Relaxed structures from a DFT study of the aqueous oxidation of the Si-H bond of Si-H at a corner of a ten-atom cage cut from silicon and capped with H, as on a (111) face (a cluster model of silicon) by H2O2; 3 further explicit waters

They can include metastable forms and fragments. Learned potentials proposed many of the starting structures.

An intermediate (24 H, 5 O and 10 Si atoms, singlet), relaxed in B3LYP-D4 in a continuum of water:
39
pbc="F F F"
Si -1.75 -2.097 1.165
Si -2.12 0.147 1.738
Si -3.927 1.01 0.519
Si -3.378 0.91 -1.757
Si -3.295 -1.373 -2.282
Si -1.465 -2.309 -1.153
Si 0.481 -1.181 -1.834
Si 0.674 0.955 -0.878
H 1.599 1.95 -1.512
Si -0.207 1.422 1.248
Si -1.256 1.877 -2.092
O 2.509 0.483 -0.074
O 2.459 -0.621 0.884
O 4.064 -2.364 -0.008
O 3.467 0.369 2.938
O 3.704 2.512 1.325
H -2.902 -2.933 1.613
H -0.538 -2.603 1.87
H -2.406 0.236 3.202
H -4.165 2.419 0.948
H -5.174 0.244 0.807
H -4.461 1.561 -2.556
H -3.11 -1.576 -3.748
H -4.561 -2.059 -1.897
H -1.34 -3.757 -1.501
H 0.403 -1.021 -3.317
H 1.646 -2.075 -1.576
H -0.612 2.859 1.279
H 0.761 1.239 2.365
H -1.443 3.337 -1.794
H -1.038 1.836 -3.577
H 2.864 -0.24 1.796
H 2.805 0.474 3.641
H 3.064 3.226 1.474
H 3.727 -2.696 -0.857
H 3.618 1.281 2.572
H 3.123 -1.331 0.513
H 3.242 1.872 0.724
H 4.935 -1.985 -0.212
